PbGeCSi (space group P3m1), (11-20) surface, film 7.6 angstroms in thickness | PBEsol | nearest-neighbor distance averaged over all atoms 2.070 Å | geometric slab thickness excluding atomic radii 6.891 Å | minimum nearest-neighbour distance 1.768 Å
BaPb3 (space group R-3m), (0001) surface, film 14.2 angstroms in thickness | r²SCAN (remark: doubtful: it includes the strain energy of another functional's geometry) | specific surface energy 0.4 J m-2
In4AsP3 (space group Amm2) | PBE | frequency of the highest optical mode at Γ in the computed cell 303.4 cm⁻¹
Ta2GaC MAX phase | PBEsol | density of states within about 0.4 eV of the Fermi energy 0.346 states/eV per atom